First-principles data

Ge diffusion step along the Si¹⁺–Se–Si⁴⁺ linkage (Se-for-O substitution) at the interface between Si(110) and SiO2 (model A, +4.0% strain, crossing site 28, Si–O–Si angle of 150°) / PET-MAD (a learned potential) / energy change in the hop 0.202 eV / migration barrier 0.815 eV
gallium jump along Ge-O-Si(IV), with Ge replacing Si(III), across the 159° Si-O-Si linkage no. 40 in model A of the Si(111)–SiO2 interface / r2SCAN (CP2K, on a learned potential's structure, spin orbit: False) / energy change in the hop 0.846 eV / migration barrier 0.846 eV
As migration along the Si⁰-Si²⁺-O path at the Si(001)/SiO2 interface under +4.0% strain (model B, entry 21, Si-Si bond length 2.35 Å, Si-O-Si bond angle 142°) / PET-MAD (a learned potential) / energy change in the hop 0.923 eV / migration barrier 1.24 eV
Tl hopping along O-Si⁴⁺-O at a Si(001)/SiO2 interface, model A (around 30: Si-O-Si 161° and 154°) at +5.0% strain / PET-MAD (a learned potential) / energy change in the hop 0.0909 eV / migration barrier 0.296 eV